First-principles data

2H-tungsten disulfide [No. 194], Gd substitutional on W by r²SCAN+rVV10 with HSE06 band edges (remark: a charge may not be stable; this method missed its lab check) -> q_min (lowest stable charge state) -3 e
4H-silicon carbide [No. 186], Bi substitutional on Si, lattice site of multiplicity 2 and Wyckoff letter b, bonded to 4 C, bond lengths averaging 1.89 Å by r²SCAN with HSE06 band edges (remark: a further charge may be stable; this method missed its lab check) -> q_min (lowest stable charge state) 0.00 e
gallium phosphide, As interstitial defect by DD-RSH-CAM (remark: a lower state may be missing; a further charge may be stable; this method missed its lab check) -> q_min (lowest stable charge state) -1 e
ordered PbZr0.5Ti0.5O3 [No. 160], vanadium substitutional on Zr by HSE06 hybrid DFT (remark: the carriers may be the host's own; a charge may not be stable; this method missed its lab check) -> q_min (lowest stable charge state) -3 e
zinc oxide, Mn interstitial defect by r²SCAN with HSE06 band edges (remark: a lower state may be missing; a further charge may be stable) -> q_min (lowest stable charge state) 1 e
beta-gallium oxide, Sr substitutional on Ga, 4i lattice site, nearest-neighbour shell of 6 O atoms, mean separation 2.00 Å by HSE06 hybrid DFT (remark: a lower state may be missing; a further charge may be stable; not checked against measurements) -> q_min (lowest stable charge state) -1 e
diamond cubic Si [Fd-3m], Cu on Si's site by HSE06 hybrid DFT (remark: a charge may not be stable; this method missed its lab check) -> q_min (lowest stable charge state) -2 e
gallium antimonide, W interstitial defect by r²SCAN+rVV10 with HSE06 band edges (remark: a lower state may be missing; a further charge may be stable) -> q_min (lowest stable charge state) 0.00 e
polar orthorhombic zirconia, Y substitutional on Zr by r²SCAN with HSE06 band edges (remark: this method missed its lab check) -> q_min (lowest stable charge state) -1 e
alpha-quartz germanium dioxide, Fe substitutional on Ge by r²SCAN with HSE06 band edges (remark: a further charge may be stable; this method missed its lab check) -> q_min (lowest stable charge state) -1 e
zinc-blende InP [F-43m], Pt on In's site by r²SCAN+rVV10 with HSE06 band edges (remark: a charge may not be stable; a further charge may be stable) -> q_min (lowest stable charge state) -2 e
ordered Hf0.5Zr0.5O2 [No. 65], In substitutional on Zr by HSE06 hybrid DFT (remark: a lower state may be missing; a further charge may be stable; not checked against measurements) -> q_min (lowest stable charge state) -1 e
cubic yttrium oxide, F substitutional on O by HSE06 hybrid DFT (remark: a lower state may be missing; a charge may not be stable; the carriers may be the host's own; a further charge may be stable; this method missed its lab check) -> q_min (lowest stable charge state) -1 e
aluminum antimonide, O substitutional on Sb by DD-RSH-CAM (remark: a charge may not be stable; a further charge may be stable; this method missed its lab check) -> q_min (lowest stable charge state) -2 e
tetragonal barium titanate [No. 99], Ru substitutional on Ba by DD-RSH-CAM (remark: the perfect host is probably unstable at 0 K; a charge may not be stable; a further charge may be stable) -> q_min (lowest stable charge state) -2 e
2H-molybdenum disulfide, As interstitial defect by DD-RSH-CAM (remark: a lower state may be missing; a further charge may be stable; this method missed its lab check) -> q_min (lowest stable charge state) -1 e